* La1 Rh1 Sn2 (100) surface (Cmcm), 9.0 Å film: r²SCAN N(E) within ~0.2 eV of E_F 0.679 states/eV per atom
* Pd2 Zn5, slab cut parallel to the (100) plane, about 13 Å thick: DFT-LDA N(E) within ~0.2 eV of E_F 0.347 states/eV per atom
* Al2 Mg1 Pd1 Pt2 Zr3 (010) surface (Amm2), 18.6 Å film: BEEF-vdW N(E) within ~0.2 eV of E_F 0.745 states/eV per atom
* ordered PdTeSe0.5S0.5 (P3m1), 2D form, 3 layers: DFT-LDA N(E) within ~0.2 eV of E_F 0.398 states/eV per atom
* Mg1 Pt2 Ti2 (P4/mbm): r2SCAN+SOC N(E) within ~0.2 eV of E_F 0.502 states/eV per atom
* Al2 Nb1 Rh1 (110) surface (P4/mmm), 6.2 Å film: HSE N(E) within ~0.2 eV of E_F 0.563 states/eV per atom
* Mo1 Pt5 (10-10) surface (P-62m), 16.6 Å film: BEEF-vdW N(E) within ~0.2 eV of E_F 1.152 states/eV per atom
* Ir2 Ni1 Ru3 (P3m1): HSE N(E) within ~0.2 eV of E_F 0.734 states/eV per atom
* Mo1 Ta3 (P2_1/m): rev-vdW-DF2 N(E) within ~0.2 eV of E_F 0.901 states/eV per atom
* CaIrGaSn (Cmc21), (110) surface, 11.8 Å film: GGA-PBEsol (remark: doubtful) N(E) within ~0.2 eV of E_F 0.446 states/eV per atom
* C5 Ta4 Zr1 (001) surface (I4/mmm), 11.2 Å film: optB88-vdW N(E) within ~0.2 eV of E_F 0.525 states/eV per atom
* TiTaCN (R3m), (11-20) surface, 9.2 Å film: HSE (remark: doubtful) N(E) within ~0.2 eV of E_F 0.180 states/eV per atom
* Ge2 Hf2 Ni1 (C2/m): GGA-PBEsol N(E) within ~0.2 eV of E_F 0.503 states/eV per atom
* As2 La1 Zn2, slab cut parallel to the (10-11) plane, about 10 Å thick (on the ordered crystal's own axes), with Ga for the outermost Zn: WC N(E) within ~0.2 eV of E_F 0.246 states/eV per atom
* Ni2As (Fm-3m), (111) surface, 12.5 Å film: GGA-PBEsol N(E) within ~0.2 eV of E_F 0.921 states/eV per atom
* Au2 Ni4 Sn7, slab cut parallel to the (001) plane, about 8 Å thick (on the ordered crystal's own axes), with In for the outermost Sn: OFR2 N(E) within ~0.2 eV of E_F 0.617 states/eV per atom
* YPdBi2 (P4/nmm), (100) surface, 4.6 Å film: GGA-PBEsol (remark: doubtful) N(E) within ~0.2 eV of E_F 0.614 states/eV per atom
* ordered Ba0.5Sr0.5AgZn (11-20) surface (P-3m1), 9.2 Å film: optB88-vdW (remark: doubtful) N(E) within ~0.2 eV of E_F 0.462 states/eV per atom
* Cu1 Hf1 Zn1 (11-20) surface (P-6m2), 8.6 Å film: TASK N(E) within ~0.2 eV of E_F 0.894 states/eV per atom
* Al1 Au6 La2 (11-20) surface (P-3m1), 12.5 Å film: r²SCAN N(E) within ~0.2 eV of E_F 0.426 states/eV per atom
* CaLa5Au6 (Immm), (001) surface, 15.7 Å film: r²SCAN (remark: doubtful) N(E) within ~0.2 eV of E_F 0.731 states/eV per atom
* Mo6 Nb1 Ta2 W3 (001) surface (Immm), 6.7 Å film: HSEsol N(E) within ~0.2 eV of E_F 0.816 states/eV per atom
* Ag1 Bi2 Pt1 (P-3m1): HSE N(E) within ~0.2 eV of E_F 0.299 states/eV per atom, mean carrier speed at the Fermi energy 8.972 10⁵ m/s
* Al1 Sc2 Y1 (110) surface (P4mm), 4.7 Å film: DFT-LDA N(E) within ~0.2 eV of E_F 1.611 states/eV per atom
* Cu1 Ir1 (101) surface (P4/nmm), 10.1 Å film: r2SCAN+SOC N(E) within ~0.2 eV of E_F 0.894 states/eV per atom
* Co2 Ni5 Pt2 (100) surface (C2/m), 10.2 Å film: HISS N(E) within ~0.2 eV of E_F 0.238 states/eV per atom, spin polarization near the Fermi level -8.50 %, maximum local spin moment 2.466 Bohr magnetons
* Ag2 Cu3 Pt1 (R3m): HSE N(E) within ~0.2 eV of E_F 0.261 states/eV per atom
* Cr1 Rh2 (0001) surface (P6_3/mmc), 12.7 Å film: r2SCAN+rVV10 N(E) within ~0.2 eV of E_F 0.722 states/eV per atom
* elemental bismuth (11-20) surface (P6_3/mmc), 10.7 Å film: GGA-PBEsol (remark: doubtful) N(E) within ~0.2 eV of E_F 0.110 states/eV per atom
* Al5 Ir1 Ni2 Rh2 (110) surface (P4/mmm), 8.3 Å film: DFT-LDA N(E) within ~0.2 eV of E_F 0.456 states/eV per atom
* Co2Ni2Cu, (10-10) film, about 8 Å thick (on the ordered crystal's own axes), with Pd for the outermost Ni: HSE N(E) within ~0.2 eV of E_F 0.242 states/eV per atom, spin polarization near the Fermi level -15.19 %, maximum local spin moment 2.248 Bohr magnetons
* Cu2 Sb2 Se5 (C2/m), 2D form, 1 layer: vdW-DF2 N(E) within ~0.2 eV of E_F 0.689 states/eV per atom